DFT results

added carbon atom in amorphous Mo2C, in one cell, at the highest saddle of the easiest endless path, with nearby atoms C 1.41, Mo 2.05, Mo 2.07, Mo 2.08, Mo 2.60 Å away, without zero-point energy; r²SCAN (remark: not checked against measurements; exchange with the host's own atoms wasn't searched, and may be easier; for H in metallic glasses such barriers are mostly above the measured ones; a learned potential made the glass); activation energy of permeation per atom, from diamond: 2.41 eV; activation energy for diffusion Qd: 2.49 eV